First-principles data

DFT (r2SCAN) gives the (10-11) surface of LaAu2 (P6/mmm) (13.5 Å film) a mean distance to the nearest neighbour of 2.884 Å, a distance between the film's outermost nuclei of 11.51 Å and a shortest distance between two atoms of 2.743 Å.

PBE0@PBE predicts that the point defect V_C⁰ (next to 1 Ge and 3 Si) in GeSi2C3 (P3m1, no. 156) (24-atom simulation cell) (remark: doubtful) has a calculated widest gap near the Fermi level of 1.076 eV.

DFT-PBE predicts that the point defect Cl_Se in PdTeSe (P3m1, no. 156) (1-in-9 replacement) has a density of states within about 0.4 eV of the Fermi level of 0.446 states/eV per atom.

DFT (r2SCAN) gives the (001) surface of CoAl (cobalt aluminide) (C2/m, no. 12) (film 15.5 angstroms in thickness) (remark: doubtful) a work function of 4.50 eV.

MS2 gives the (100) surface of GaAl4P3As2 (Imm2) (7.9 Å film) (remark: doubtful: it includes the strain energy of another functional's geometry) a surface energy of 0.93 J/m2.

DFT-PBEsol gives the (100) surface of Ga2AlNAs2 (Imm2, no. 44) (film 7.4 angstroms in thickness) (remark: doubtful: the k-points may have missed a band edge, or a crossing of bands) an electron affinity of 4.71 eV.

DFT-PBE gives the (100) surface of FeCoB2 (Pmn21) (9.0 Å film) a magnetic moment of 0.29 μB/atom.

DFT-PBEsol gives Cu3Au-type Ag3Au a volume of 16.7 Å³/atom.

SevenNet-0 (machine-learned potential) gives the (001) surface of tetrarooseveltite (bismuth arsenate) (film 11.9 angstroms in thickness) a surface energy of 0.44 J/m2.

r²SCAN+rVV10 predicts that the (010) surface of In4N3Cl3 (Cm) (7.6 Å film) has an ionization potential of 5.66 eV.

DFT (r2SCAN) gives a 2D slab of ScGe2SbS5 (P3m1, no. 156) (thickness of 2 layers) (remark: doubtful) a work function of 6.59 eV.

DFT (LDA) gives a 2D slab of 3R-tungsten disulfide (thickness of 3 layers) (remark: doubtful) an electron affinity of 3.96 eV.

DFT-PBE gives the point defect Ge_Si⁰ (site 2 of 3) in Ge5Si3 (P3m1, no. 156) (silicon-rich, 32 atoms/cell) a formation energy of -0.12 eV.

DFT-PBEsol predicts that Cs2Li2BrCl3 (P-4m2, no. 115) (remark: doubtful) has a hole mass (harmonic mean over directions) of 0.949 m_e.

hybrid DFT (HSE06) predicts that Al3BP4 (P-43m, no. 215) has a calculated band gap of 1.90 eV.

DFT-PBEsol predicts that the (111) surface of Cu3Au-type Ni3Mn (film 6.1 angstroms in thickness) has a density of states within about 0.2 eV of the Fermi level of 1.290 states/eV per atom, a spin polarisation near the Fermi level of -35.88 % and a largest spin moment on one atom of 3.417 μB.